{"compound": "CaCo3Ga2", "space_group": "P6/mmm, no. 191", "method": "r2SCAN", "interband part of Im ε(ω) at a photon energy of 3 eV": 12, "interband part of Im ε(ω) at a photon energy of 5 eV": 7.2}
{"compound": "PdPtAgAl", "space_group": "P4mm, no. 99", "method": "r2SCAN", "EFG V_zz (Pd) [×10²¹ V/m²]": 4.01, "asymmetry parameter η of the Pd EFG tensor": 0.00, "Pd quadrupolar coupling magnitude [MHz]": 63.9, "highest-frequency Pd NQR line [MHz]": 19.2, "EFG V_zz (Ag) [×10²¹ V/m²]": -1.90, "asymmetry parameter η of the Ag EFG tensor": 0.00}